Simulation summary

4H-SiC(0001), with one H on each top Si atom, band of the antisymmetric C-H stretch of CH3 bonded to N (the highest in wavenumber of 3 such; 3 modes per cell) at the reacting site after the step Si-H* + Hf(NMe2)4 → Si-Hf(NMe2)3* + HNMe2, 1.0 nm² cell / PBEsol (remark: the product may have lower forms) / mean harmonic wavenumber weighted by IR intensity: 3033 1/cm
single interstitial Ta atom in a-Si2N2O, net charge +3, mean of per-cell minimum-energy sites / r²SCAN (remark: this method missed its lab check; a learned potential made the glass; the guest binds to a flaw of the glass in some cells) / d_min(Ta–X), X = any neighbouring atom: 1.91 Å